r2SCAN run on Y3PdCu2 (P4/mmm, tetragonal) finished: unit-cell edge length a = 3.474 Å, c lattice constant = 10.45 Å, mass density = 6.587 g cm⁻³, nearest-neighbor distance averaged over all atoms = 3.009 Å, minimum nearest-neighbour distance = 3.006 Å